Computed values

formula, space group, system, method, remark, surface energy [J/m²], experiment
bismuth antimonide (BiSb), R3m, "(11-20)-oriented surface, 8.9 Å slab", PET-OMAD-S (machine-learned potential), -, 0.37, -
BaAg2Ga, R-3m, "(11-20) surface, 9.1 Å film", GGA-PBEsol, -, 0.75, -
wurtzite mercuric sulfide (10-10), -, 14.7 Å slab, GGA-PBE, -, 0.15, -
LuYO3 (11-20), P3m1, 7.2 Å slab, BLYP, doubtful: it includes the strain energy of another functional's geometry, 1.26, -
CrTi3ZrN5, I4mm, "(110) surface, 6.4 Å film", r²SCAN, doubtful: it includes the strain energy of another functional's geometry, 1.25, -
Al, Fm-3m, "(110) surface, 17.0 Å film", GGA-PBEsol, -, 1.20, "Al (fcc, Fm-3m): mean surface energy 1.169 J/m² (polycrystal, ultrasonic measurement)"
MgZr2TiBi2 (100), Immm, 8.3 Å slab, LDA, doubtful: it includes the strain energy of another functional's geometry, 1.25, -
TaNbP2 (100), Imm2, 8.3 Å slab, PET-OMat-S (machine-learned potential), -, 2.60, -